Computed values

Formula  Space group  Functional  Result
Ca2CuAu3Sn4  P-4m2  r²SCAN  interband ε2 (3 eV) 15; interband ε2 (5 eV) 5.8
Y4SnTe2Se  P2/m  r²SCAN+rVV10  interband ε2 (0.5 eV) 16; interband ε2 (0.75 eV) 11; interband ε2 (1 eV) 6.9; interband ε2 (1.25 eV) 6.2; interband ε2 (1.5 eV) 6.3; interband ε2 (2 eV) 7.3
RhTa3S6  P6_322  r²SCAN  interband ε2 (3 eV) 11; interband ε2 (5 eV) 7.3
LaCF  C2/m  r²SCAN  interband ε2 (3 eV) 3.1; interband ε2 (5 eV) 2.5
ZrPd2Pt  Cmcm  r²SCAN  interband ε2 (3 eV) 24; interband ε2 (5 eV) 11
Ta4Ga2N  Pbam  r²SCAN  interband ε2 (0.5 eV) 44; interband ε2 (0.75 eV) 32; interband ε2 (1 eV) 29; interband ε2 (1.25 eV) 25; interband ε2 (1.5 eV) 23; interband ε2 (2 eV) 21
Ba2In3Sn  Pmm2  r²SCAN  interband ε2 (0.5 eV) 19; interband ε2 (0.75 eV) 15; interband ε2 (1 eV) 12; interband ε2 (1.25 eV) 12; interband ε2 (1.5 eV) 20; interband ε2 (2 eV) 16
BaPt6Ga12  R-3m  r²SCAN  interband ε2 (3 eV) 16; interband ε2 (5 eV) 7.9